Calculated properties

4H-SiC, pair made of vanadium substituting for Si and F substituting for C, 4H, q = +3, S = 1/2, C(k) and Si(k) sites, approximately C1 symmetry; DD-PBE0 on HSE06 geometries; spin population summed over all C atoms: 0.02 electrons; spin population summed over all F atoms: 0.00 electrons; spin population summed over all Si atoms: 0.04 electrons; spin population summed over all V atoms: 0.93 electrons
ferroelectric orthorhombic HfO2, F–C defect pair (FO–CO), net charge +2, electron spin 1/2, host O sites with 3 bonds to Hf averaging 2.10 Å and 3 averaging 2.10 Å, symmetry close to C1; r2SCAN on HSE06 geometries (remark: the electron may be partly the host's own); spin population summed over all C atoms: 0.62 electrons; spin population summed over all F atoms: 0.02 electrons; spin population summed over all Hf atoms: 0.13 electrons; spin population summed over all O atoms: 0.23 electrons
C (space group Fd-3m), N on C's site next to S on C's site, charge 0, spin 1/2, about Cs symmetry; HSE06 hybrid DFT (remark: this charge is never the stable one); spin population summed over all C atoms: 0.71 electrons; spin population summed over all N atoms: 0.02 electrons; spin population summed over all S atoms: 0.27 electrons